Computed values

Formula; Space group; System; Method; Remark; Result
slab of Si0.5Ge0.5(100) with OH and H bonded to the Si and Ge atoms of each dimer, respectively, on alternating sides of the row; -; etch step (*Ge)(*GeH)(*Si)Si(OH) + H2O(g) → (*Ge)(*GeH)Si(OH)2 + *SiH (H2O breaking the Si-Si back bond), reacting Si initially bonded to O (1.66 Å), Si (2.36 Å), Ge (2.40 Å) and Ge (2.47 Å), breaking the 2.36 Å bond, cell area 1.22 nm²; r²SCAN+rVV10; "this method missed its lab check on barriers; one random arrangement of the alloy"; "activation barrier (from the adsorbed state) 1.68 eV; transition-state energy (relative to the separated reactants) 0.99 eV; reverse barrier 1.64 eV"
product complex of the gas-phase protolysis Rh(Me-amd)(CO)2 + CH3OH → Rh(CH3O)(CO)2 + HMe-amd; -; "singlet; HMe-amd: N,N'-dimethylacetamidine, Me-amd: N,N'-dimethylacetamidinate"; ωB97X-D3(BJ); -; "entropy at 298 K and 1 bar relative to the separated reactants -175.9 J/(mol K); total Hirshfeld charge on the first reactant's atoms 0.21 e"
gas-phase dissociative ionization e⁻ + Sn(NHMe)4 → Sn(NHMe)3 + NHMe⁺ (rearranged) + 2 e⁻; -; -; r²SCAN-D4//ωB97X-D3(BJ); not checked against measurements; thermochemical threshold energy at 0 K 8.47 eV
decomposition of surface-bound CHCO to surface-bound CHC and oxygen adatom on Pt(111); -; -; r²SCAN+rVV10//rev-vdW-DF2; not checked against measurements; reaction energy (each species adsorbed separately) 1.31 eV
hexagonal SnCdCa; No. 189; r2SCAN-optimized geometry; PBEsol; -; mean Fermi velocity 4.69 ×10⁵ m/s
substrate-free ZrO2 film 4 cation layers thick, cut parallel to the (110) plane of the tetragonal P42/nmc crystal; -; planes indexed using lattice constants 3.6, 3.6, 5.2 Å, after adsorption of 2 H2O on each face of the 26 Å² cell; LDA on r²SCAN+rVV10 geometries; "not checked against measurements; sensitive to the arrangement of H"; magnitude of the difference between its faces' vacuum levels 0.01 eV
cyclo[C(CH2CH3)(SiH2)CHCHCHCH]* on Si-terminated IrSi(011) (lattice axes b < a < c); -; -; rev-vdW-DF2; -; "net Bader charge on the adsorbate -0.66 e; work function change on adsorption (one adsorbate per 1.57 nm²) -0.56 eV; highest harmonic wavenumber of the adsorbate 3102 cm-1"
amorphous In-Ga-Zn oxide (In:Ga:Zn = 5:1:3); -; In atom (bonded to 5 O at 2.02 to 2.21 Å), defect-free, quenched sample 2; HSE06 on r²SCAN geometries; "such values missed their lab check, which had only other elements; a learned potential made the glass; the sign means little, as η is near 1"; quadrupole coupling C_Q of ¹¹⁵In -185 MHz
dual cation-doped m-Hf0.5Zr0.5O2 (P21/c) with Al on 6.25% and Gd on 6.25% of cation sites and charge-compensating vacancies on 3.12% of O sites; -; cell and ions relaxed to zero stress, single Hf14Zr14Al2Gd2O62 SQS cell; r²SCAN+rVV10; a more distorted form of the stress-free monoclinic phase is lower; "effective coordination number of Al 4.9; mean bond length of Al 1.904 Å; effective coordination number of Hf 6.5; mean bond length of Hf 2.118 Å; effective coordination number of Zr 6.5; mean bond length of Zr 2.132 Å"
sapphire (aluminium oxide); -; cadmium incorporated on the aluminum sublattice (CdAl), defects of charge -1 at 1×10²⁰ cm⁻³, no scattering by free electrons or holes, mean over crystal directions; r²SCAN + T-matrix and Boltzmann transport; "this method missed its lab check on dopants that give free carriers; the defect's scattering is probably a little low; may not be converged in the phonon mesh"; lattice thermal conductivity at 300 K (with only the defect's force-constant change) 33.5 W/(m K)
gas-phase dissociation CH2Ph⁻ → C7H6 (SMILES [CH]c1ccccc1) + H⁻; -; parent molecule: benzyl radical; ωB97M-V//ωB97X-D3(BJ); "not checked against measurements; a ground state's spin is unsure"; dissociation energy at 0 K 4.82 eV
the reaction MoO(OH)Cl2* → MoO2Cl2* + H* on Mo/N-terminated β-Mo2N(001); -; -; optB88-vdW//rev-vdW-DF2; the same calculation in rev-vdW-DF2 missed its lab check; activation barrier from the adsorbed reactant 1.07 eV